Computed values

Q: What does r²SCAN+rVV10 give for the (120) surface plane of Ba(OH)2·H2O [Pmc21] (top layer H, then a half-occupied layer of O2H2, a half-occupied layer of O2H2, O, Ba, H and H)?
A: The unoccupied surface-state depth (E_c − E_ss) is 0.25 eV and the azimuthally averaged tensile surface stress is 0.6 N/m.

Task: estimate the r²SCAN with HSE06 band edges result for interstitial H in Cd3SiO5 [P4/nmm] (in the growth that favours it most).
Answer: defect formation energy E^f for a mid-gap Fermi level -0.80 eV